cubic yttria, vacancy–F complex (V_Y–F_O), charge -1, spin 1/2, on the Y site with 6 O at a mean 2.28 Å, about C1 symmetry, nucleus: F with 3 Y at 2.26 to 2.41 Å, part of the defect, 5.05 Å from the atom with the most spin by DD-PBE0 on HSE06 geometries (remark: this charge is never the stable one) -> ¹⁹F isotropic hyperfine interaction A_iso 0.02 MHz, ¹⁹F dipolar hyperfine coupling T (A∥ = A_iso + 2T) 0.56 MHz, local spin population from Voronoi analysis 0.000 electrons
monoclinic ZrO2 in P21/c, F on O's site next to F on O's site, charge +1, spin 1/2, on the O site with 3 Zr at a mean 2.09 Å and the O site with 3 Zr at a mean 2.09 Å, about C1 symmetry, nucleus: F with 3 Zr at 2.20 to 2.29 Å and 1 O at 2.49 Å, part of the defect, 2.21 Å from the atom with the most spin by DD-PBE0 on HSE06 geometries -> ¹⁹F isotropic hyperfine interaction A_iso -2.82 MHz, ¹⁹F dipolar hyperfine coupling T (A∥ = A_iso + 2T) 8.31 MHz, local spin population from Voronoi analysis 0.014 electrons